Relaxed structures from a DFT study of Mg on Hf's site in a stack of amorphous HfO2 and amorphous SiO2 between TiN(001) electrodes with 1.7 more O per nm²

They can include metastable forms and reference structures, such as a clean host or a free molecule. Learned potentials proposed many of the starting structures, and made any amorphous part.

A periodic cell (Hf34MgN65O122Si24Ti65), relaxed in r2SCAN:
311
Lattice="10.79 0 0 0 10.79 0 -0.2897 2.055 31.5144" pbc="T T T"
N 6.357 0.322 0.044
N 5.511 4.447 0.018
N 0.542 7.749 0.012
N 8.836 9.438 0.034
N 2.226 10.254 0.035
N 3.906 1.973 0.051
N 8.029 2.766 0.104
Ti 3.459 4.045 0.141
N 9.677 5.305 0.075
Ti 0.977 5.724 0.137
Ti 5.09 6.521 0.14
N 7.163 6.906 0.071
Ti 2.621 8.169 0.14
N 4.659 8.578 0.061
Ti 4.285 10.653 0.073
Ti 5.937 2.359 0.162
Ti 6.39 0.293 2.144
N 8.448 0.717 2.091
Ti 10.521 1.13 2.074
N 1.786 1.547 2.076
Ti 3.831 1.942 2.13
N 5.95 2.371 2.123
Ti 8.081 2.781 2.12
N 10.102 3.208 2.079
Ti 1.349 3.569 2.127
N 3.45 4.033 2.123
N 7.604 4.856 2.101
Ti 9.641 5.278 2.116
N 0.95 5.695 2.109
Ti 3.027 6.105 2.124
N 5.116 6.529 2.121
Ti 7.221 6.951 2.124
N 9.258 7.362 2.091
Ti 0.491 7.799 2.137
N 2.607 8.193 2.112
Ti 4.718 8.615 2.148
N 6.782 9.016 2.087
Ti 8.848 9.442 2.108
N 0.125 9.856 2.063
Ti 2.179 10.306 2.118
N 4.285 10.676 2.114
Ti 5.566 4.458 2.156
N 6.364 0.298 4.237
N 10.509 1.138 4.22
Ti 5.944 2.369 4.219
N 8.02 2.79 4.235
N 1.366 3.621 4.231
Ti 3.436 4.041 4.226
N 5.527 4.453 4.239
N 9.67 5.284 4.227
Ti 0.961 5.71 4.211
N 3.03 6.119 4.249
Ti 5.099 6.532 4.226
N 7.191 6.942 4.24
N 0.541 7.784 4.228
Ti 2.613 8.19 4.233
N 4.704 8.605 4.242
Ti 6.787 9.026 4.215
N 8.85 9.435 4.219
Ti 0.126 9.856 4.215
N 2.198 10.273 4.242
Ti 4.28 10.683 4.239
Ti 8.436 0.724 4.281
Ti 1.789 1.547 4.286
N 3.854 1.963 4.25
Ti 10.085 3.204 4.263
Ti 7.608 4.86 4.268
Ti 9.262 7.359 4.274
N 5.932 2.373 6.343
Ti 1.337 3.628 6.346
N 3.429 4.048 6.335
Ti 5.517 4.464 6.319
Ti 9.668 5.292 6.324
N 5.112 6.534 6.332
Ti 0.54 7.797 6.322
Ti 4.721 8.605 6.333
Ti 8.854 9.431 6.326
Ti 6.362 11.067 6.325
N 8.429 0.719 6.36
Ti 10.51 1.12 6.351
N 1.776 1.555 6.382
Ti 3.848 1.982 6.396
Ti 8.005 2.799 6.353
N 10.073 3.208 6.382
N 7.594 4.868 6.368
N 0.95 5.713 6.355
Ti 3.042 6.121 6.394
Ti 7.178 6.949 6.37
N 9.264 7.36 6.378
N 2.624 8.203 6.353
N 6.786 9.02 6.39
N 0.132 9.855 6.385
Ti 2.192 10.272 6.364
N 4.278 10.682 6.366
Ti 8.413 0.688 8.436
Ti 5.912 2.391 8.432
Ti 3.406 4.068 8.394
N 5.493 4.46 8.362
N 9.674 5.274 8.4
Ti 0.903 5.735 8.449
Ti 5.133 6.551 8.405
N 0.546 7.8 8.435
N 4.745 8.63 8.402
N 8.872 9.433 8.401
Ti 4.331 10.627 8.382
N 6.34 11.075 8.433
N 10.492 1.135 8.456
Ti 1.717 1.563 8.456
N 3.832 1.967 8.527
Ti 10.077 3.255 8.465
N 1.319 3.656 8.465
Ti 7.588 4.812 8.458
N 3.04 6.135 8.532
N 7.196 6.938 8.533
Ti 9.312 7.357 8.471
Ti 2.617 8.236 8.456
N 7.989 2.784 8.554
Ti 6.806 9.088 8.614
Ti 0.112 9.82 8.56
N 2.224 10.283 8.557
O 8.405 0.742 10.412
O 5.84 2.481 10.419
O 2.824 8.181 10.433
O 7.547 4.794 10.461
O 5.163 6.514 10.506
O 9.214 7.145 10.504
O 0.227 10.012 10.508
O 1.684 1.776 10.619
O 10.037 3.082 10.588
O 3.074 4.062 10.562
O 1 5.841 10.56
O 7.137 8.931 10.553
Hf 3.816 2.111 10.713
Hf 3.213 6.201 10.717
Hf 7.167 6.803 10.757
Mg 10.456 1.093 10.922
Hf 7.785 2.739 10.951
O 3.995 10.875 11.19
Hf 2.069 9.937 11.264
Hf 0.942 3.909 11.352
Hf 10.503 7.09 11.993
Hf 7.986 10.224 12.011
O 1.396 8.225 12.434
O 6.834 1.173 12.493
O 10.384 5.098 12.543
O 9.406 1.032 12.642
O 2.713 5.63 12.631
O 4.071 2.272 12.689
O 9.373 8.787 12.703
O 8 3.492 12.82
O 7.198 6.685 12.83
O 6.183 9.543 12.927
O 1.731 10.975 12.919
O 5.119 4.583 13.16
Hf 4.962 11.217 13.202
O 1.373 3.456 13.355
Hf 6.885 4.858 13.814
Hf 3.419 3.884 13.896
Hf 2.375 7.218 13.872
O 4.254 7.666 13.854
Hf 8.183 1.748 14.055
O 10.59 6.991 14.162
Hf 6.177 7.947 14.172
O 3.699 10.187 14.447
O 8.26 10.388 14.442
Hf -0.037 4.743 14.502
Hf 9.81 8.938 14.699
Hf 2.058 11.385 14.822
O 3.562 2.019 15.011
O 9.725 3.003 15.017
O 6.007 11.626 14.965
O 6.805 3.249 15.146
O 1.838 5.55 15.063
O 6.109 6.181 15.241
O 0.137 10.607 15.202
O 8.561 5.238 15.451
O 8.074 8.104 15.48
O 1.862 8.421 15.457
O 4.238 4.205 15.785
O 5.654 9.012 15.866
O 8.255 1.492 16.198
Hf 5.176 2.29 16.225
O 1.29 1.978 16.322
Hf 3.696 9.075 16.274
Hf 7.17 10.351 16.297
O 3.534 6.974 16.555
Hf 10.247 1.091 16.68
Hf 8.292 3.554 16.67
O -0.064 5.363 16.735
O 10.344 7.971 16.706
Hf 5.072 5.663 16.85
Hf 1.413 6.821 16.807
O 2.904 10.802 16.814
Hf 8.686 6.72 16.905
O 9.071 10.201 17.231
O 6.283 3.848 17.508
O 6.144 11.635 17.565
O 9.893 2.803 17.734
O 6.777 6.731 17.748
Hf 2.259 1.57 18.074
O 4.121 2.464 18.076
O 6.919 9.304 18.191
O 0.511 11.052 18.241
O 8.702 4.958 18.255
O 1.492 8.412 18.257
O 4.13 8.989 18.491
Hf 10.325 9.203 18.478
Hf 0.078 4.32 18.583
O 1.65 5.75 18.592
O 4.503 6.17 18.748
O 9.185 7.434 19.009
O 1.505 3.109 19.099
Hf 5.732 7.879 19.079
O 7.614 2.021 19.305
Hf 5.909 2.961 19.287
Hf 7.101 10.898 19.389
Hf 2.532 9.113 19.775
O 2.766 11.261 19.89
O 9.028 10.234 20.022
Hf 2.982 5.65 20.078
Hf 8.409 5.903 20.11
O 5.358 11.926 20.159
O 7.062 4.258 20.542
O 10.167 4.757 20.539
O 0.498 9.241 20.473
O 4.599 4.39 20.583
O 6.316 6.608 20.628
O 3.166 7.51 20.681
O 6.314 9.303 20.654
Si 3.959 11.642 20.919
Si 5.887 5.153 21.252
Si 10.05 9.966 21.269
O 1.74 5.091 21.548
O 4.146 10.191 21.664
O 3.755 2.083 21.942
Si 0.309 4.503 21.94
O 8.432 6.218 22.036
O -0.198 11.283 21.984
Si 5.695 9.753 22.071
O 0.395 2.934 22.305
O 9.32 9.016 22.356
O 6.532 11.072 22.534
O 5.742 5.131 22.845
Si 0.453 1.516 23.039
O 10.386 5.153 23.242
O 5.655 8.689 23.269
O 1.983 11.867 23.377
Si 3.377 1.861 23.531
O 6.569 2.749 23.492
Si 8.941 5.849 23.51
O 0.667 8.42 23.683
Si 9.839 8.591 23.841
Si 6.231 12.001 23.85
Si 6.415 4.269 24.059
O 3.203 9.172 24.072
O 4.631 11.822 24.152
O 7.883 4.903 24.311
O 9.143 7.228 24.329
O 3.206 3.176 24.45
Si 4.63 8.536 24.51
O 10.494 12.173 24.464
O 4.355 6.979 24.838
Si 1.78 8.865 24.776
O 9.559 9.757 24.915
O 7.103 11.462 25.056
O 5.425 4.236 25.347
O 1.258 10.199 25.506
Si -0.213 10.893 25.483
Si 3.876 3.9 25.759
O 1.993 7.653 25.833
O 5.15 9.177 25.903
O 2.993 5.213 26.088
Si 3.321 6.766 26.094
Si 7.154 11.586 26.678
O 7.854 2.221 26.965
O 10.248 11.351 26.962
O 3.781 3.103 27.148
O 7.869 10.221 27.166
O 5.617 11.722 27.187
O 4.039 7.345 27.438
Si 4.927 8.717 27.469
O 8.203 4.828 27.585
O 8.669 7.516 27.616
O 1.691 12.464 27.63
O 10.168 3.028 27.817
Si 8.568 3.284 27.97
Si 0.112 12.387 28.028
Si 7.912 8.899 28.122
O 6.326 8.491 28.197
O 4.159 9.889 28.309
Si 2.829 2.561 28.358
Si 8.526 6.138 28.525
Si 4.988 11.281 28.614
O 3.913 12.397 29.208
O 2.095 3.543 29.388
O 9.789 5.662 29.443
O 8.076 2.939 29.467
O 8.679 9.311 29.477
O -0.09 11.838 29.507
O 7.329 6.513 29.557
O 6.227 11.082 29.587
Ti 1.596 3.609 31.249
Ti 8.125 2.802 31.284
Ti 9.872 5.294 31.269
Ti 8.939 9.383 31.284
Ti 7.267 6.877 31.36
Ti 6.488 11.094 31.443
Ti -0.157 11.884 31.35
N 10.251 3.222 31.5
N 1.113 5.672 31.499
N 2.745 8.166 31.491

A periodic cell (Hf34MgN65O122Si24Ti65), relaxed in r2SCAN:
311
Lattice="10.79 0 0 0 10.79 0 -0.2897 2.055 31.5144" pbc="T T T"
N 6.372 0.277 0.048
N 5.526 4.4 0.022
N 0.556 7.704 0.01
N 8.852 9.392 0.034
N 2.241 10.207 0.037
N 3.923 1.927 0.057
N 8.045 2.724 0.104
Ti 3.476 3.998 0.145
N 9.69 5.264 0.077
Ti 0.993 5.677 0.139
Ti 5.106 6.475 0.144
N 7.177 6.862 0.073
Ti 2.638 8.123 0.142
N 4.674 8.534 0.061
Ti 4.3 10.611 0.075
Ti 5.954 2.312 0.166
Ti 6.407 0.245 2.147
N 8.465 0.669 2.092
Ti 10.538 1.08 2.078
N 1.803 1.498 2.077
Ti 3.849 1.891 2.135
N 5.968 2.322 2.128
Ti 8.099 2.734 2.123
N 10.119 3.161 2.081
Ti 1.364 3.522 2.13
N 3.467 3.984 2.126
N 7.621 4.809 2.104
Ti 9.657 5.233 2.119
N 0.967 5.648 2.11
Ti 3.044 6.057 2.127
N 5.133 6.481 2.125
Ti 7.238 6.905 2.127
N 9.275 7.314 2.094
Ti 0.507 7.752 2.138
N 2.624 8.145 2.116
N 6.798 8.968 2.089
Ti 8.865 9.393 2.108
N 0.143 9.808 2.064
Ti 2.197 10.256 2.119
N 4.302 10.628 2.119
Ti 5.585 4.41 2.161
Ti 4.733 8.568 2.151
N 10.528 1.087 4.219
Ti 5.964 2.317 4.223
N 8.039 2.739 4.238
N 1.386 3.569 4.232
Ti 3.458 3.99 4.231
N 5.548 4.401 4.244
N 9.689 5.232 4.231
Ti 0.981 5.657 4.21
Ti 5.118 6.481 4.231
N 7.21 6.891 4.245
N 0.56 7.732 4.23
Ti 2.632 8.138 4.239
N 4.723 8.554 4.247
Ti 6.806 8.976 4.217
N 8.868 9.384 4.219
Ti 0.145 9.805 4.221
N 2.218 10.221 4.249
N 6.383 11.036 4.243
Ti 8.454 0.672 4.281
Ti 1.809 1.496 4.286
N 3.875 1.911 4.256
Ti 10.103 3.152 4.265
Ti 7.627 4.809 4.271
N 3.049 6.066 4.252
Ti 9.28 7.308 4.279
Ti 4.299 10.63 4.25
Ti 10.533 1.067 6.342
Ti 1.359 3.572 6.343
N 3.454 3.993 6.335
Ti 5.546 4.406 6.325
Ti 9.687 5.237 6.329
N 5.134 6.479 6.337
Ti 0.557 7.738 6.324
Ti 4.745 8.551 6.34
Ti 8.872 9.375 6.326
Ti 6.381 11.014 6.334
N 8.451 0.664 6.365
N 1.799 1.5 6.387
Ti 3.873 1.923 6.401
N 5.956 2.318 6.352
Ti 8.028 2.744 6.357
N 10.095 3.152 6.386
N 7.617 4.812 6.376
N 0.971 5.656 6.359
Ti 3.063 6.066 6.397
Ti 7.2 6.891 6.379
N 9.284 7.304 6.384
N 2.644 8.146 6.353
N 6.806 8.965 6.395
N 0.152 9.8 6.38
Ti 2.216 10.216 6.379
N 4.299 10.625 6.373
N 10.519 1.081 8.434
Ti 5.952 2.337 8.448
Ti 3.439 4.013 8.389
N 5.522 4.401 8.368
N 9.696 5.216 8.407
Ti 5.156 6.495 8.41
N 0.565 7.736 8.431
Ti 2.634 8.153 8.443
N 4.768 8.57 8.409
N 8.888 9.374 8.4
Ti 4.355 10.563 8.388
N 6.365 11.018 8.442
Ti 8.445 0.634 8.453
Ti 1.731 1.527 8.472
N 3.865 1.91 8.532
Ti 10.099 3.181 8.472
N 1.347 3.603 8.453
Ti 7.617 4.75 8.479
Ti 0.922 5.665 8.46
N 3.062 6.071 8.537
N 7.219 6.88 8.544
Ti 9.337 7.299 8.477
Ti 0.116 9.772 8.545
N 8.023 2.724 8.571
Ti 6.836 9.033 8.628
N 2.248 10.219 8.624
O 5.88 2.436 10.436
O 2.842 8.084 10.431
O 8.431 11.457 10.418
O 7.588 4.733 10.472
O 5.178 6.446 10.518
O 9.233 7.085 10.538
O 0.195 9.927 10.461
O 1.724 1.804 10.557
O 10.085 3.011 10.619
O 3.127 4.006 10.562
O 1.017 5.748 10.563
O 7.156 8.876 10.567
Hf 3.867 2.07 10.709
Hf 3.23 6.118 10.72
Hf 7.183 6.742 10.759
Hf 7.86 2.656 10.998
Mg 10.598 0.995 11.143
Hf 2.072 9.842 11.121
O 3.977 10.819 11.19
Hf 0.993 3.828 11.361
Hf 7.987 10.2 12.026
Hf 10.484 7.032 12.051
O 1.381 8.147 12.417
O 6.796 1.155 12.476
O 9.31 1.123 12.636
O 10.513 5.004 12.623
O 2.68 5.53 12.646
O 1.392 11.034 12.6
O 3.941 2.143 12.737
O 9.396 8.804 12.738
O 7.174 6.648 12.839
O 7.976 3.496 12.856
O 6.175 9.51 12.913
O 5.104 4.476 13.136
Hf 4.946 11.154 13.183
O 1.441 3.11 13.401
Hf 6.837 4.832 13.835
O 4.201 7.726 13.799
Hf 3.398 3.898 13.944
Hf 2.358 7.171 13.87
Hf 8.068 1.754 14.095
O 10.44 6.949 14.191
Hf 6.153 7.931 14.172
Hf 1.841 1.041 14.336
O 3.397 10.375 14.318
O 8.242 10.411 14.413
Hf 10.621 4.756 14.623
Hf 9.822 8.991 14.748
O 5.958 11.634 14.937
O 1.772 5.495 15.04
O 0.19 10.74 15.034
O 3.513 2.102 15.092
O 9.676 2.947 15.056
O 6.76 3.243 15.19
O 6.065 6.185 15.223
O 1.727 8.403 15.384
O 8.54 5.195 15.497
O 8.007 8.133 15.475
O 4.208 4.274 15.8
O 5.528 9.088 15.782
Hf 3.538 9.237 16.12
O 8.189 1.47 16.248
O 1.257 2.056 16.251
Hf 5.106 2.296 16.26
Hf 7.131 10.33 16.263
O 3.472 7.052 16.477
Hf 10.244 1.139 16.577
O 10.317 7.929 16.695
Hf 8.198 3.512 16.786
O -0.074 5.358 16.759
Hf 1.391 6.835 16.811
Hf 5.002 5.746 16.854
Hf 8.633 6.73 16.904
O 9.165 10.132 16.977
O 3.105 10.903 16.972
O 6.213 3.935 17.521
O 6.071 11.604 17.526
O 9.869 2.805 17.746
O 6.725 6.792 17.704
Hf 2.226 1.616 17.998
O 4.091 2.576 18.111
O 0.501 11.091 18.14
O 1.474 8.484 18.183
O 6.978 9.366 18.162
O 8.659 4.988 18.277
Hf 10.304 9.24 18.407
O 4.133 9.01 18.508
Hf 0.056 4.328 18.602
O 1.601 5.814 18.62
O 4.457 6.251 18.748
O 9.138 7.481 18.988
O 1.489 3.149 19.095
Hf 5.736 7.961 19.058
O 7.521 2.156 19.163
Hf 5.8 3.105 19.313
Hf 7.027 11.019 19.33
Hf 2.521 9.207 19.707
O 8.997 10.357 19.93
O 2.725 11.345 19.883
Hf 2.938 5.761 20.102
Hf 8.4 5.954 20.122
O 5.327 12.034 20.15
O 0.452 9.324 20.39
O 7.025 4.34 20.564
O 4.566 4.514 20.623
O 10.149 4.809 20.553
O 6.296 6.698 20.628
O 6.295 9.406 20.612
O 3.068 7.615 20.692
Si 3.921 11.725 20.902
Si 10.012 10.056 21.187
Si 5.871 5.256 21.284
O 1.72 5.156 21.571
O 4.134 10.278 21.644
O 3.742 2.163 21.937
O 10.567 11.349 21.944
Si 0.291 4.561 21.955
O 8.4 6.255 22.046
Si 5.681 9.834 22.041
O 0.383 2.992 22.303
O 9.294 9.089 22.276
O 6.524 11.144 22.516
O 5.74 5.207 22.876
Si 0.442 1.563 23.012
O 5.639 8.749 23.223
O 10.363 5.206 23.256
O 1.973 11.908 23.342
Si 3.364 1.907 23.521
O 6.567 2.807 23.51
Si 8.921 5.907 23.52
O 0.645 8.482 23.612
Si 9.817 8.665 23.764
Si 6.224 12.054 23.847
O 3.191 9.211 24.032
Si 6.407 4.326 24.081
O 4.621 11.871 24.138
O 7.871 4.969 24.342
O 9.121 7.313 24.289
O 10.496 12.225 24.445
O 3.187 3.207 24.458
Si 4.618 8.575 24.467
Si 1.759 8.898 24.716
O 4.336 7.015 24.792
O 9.543 9.827 24.845
O 7.091 11.485 25.044
O 5.409 4.276 25.361
Si -0.218 10.932 25.447
O 1.245 10.226 25.462
Si 3.859 3.931 25.765
O 1.962 7.672 25.761
O 5.145 9.204 25.865
Si 3.296 6.8 26.043
O 2.975 5.245 26.074
Si 7.166 11.583 26.666
O 10.255 11.359 26.938
O 7.883 2.208 26.959
O 7.873 10.208 27.148
O 3.769 3.13 27.154
O 5.636 11.736 27.191
O 4.008 7.38 27.389
Si 4.922 8.732 27.429
O 8.213 4.807 27.591
O 8.672 7.496 27.611
O 1.707 12.445 27.635
O 10.188 3.015 27.838
Si 8.586 3.265 27.976
Si 0.127 12.368 28.026
Si 7.908 8.882 28.105
O 6.321 8.472 28.152
O 4.167 9.899 28.285
Si 2.837 2.555 28.364
Si 8.534 6.121 28.526
Si 5.004 11.28 28.61
O 3.933 12.398 29.208
O 2.094 3.521 29.4
O 9.796 5.64 29.444
O 8.086 2.906 29.468
O 8.668 9.285 29.468
O -0.078 11.796 29.498
O 7.335 6.494 29.557
O 6.236 11.052 29.586
Ti 8.144 2.758 31.285
Ti 1.603 3.568 31.261
Ti 9.883 5.252 31.265
Ti 8.949 9.341 31.274
Ti -0.141 11.837 31.342
Ti 7.281 6.834 31.364
Ti 6.498 11.05 31.444
N 10.265 3.177 31.499
N 1.127 5.628 31.504
N 2.761 8.119 31.494
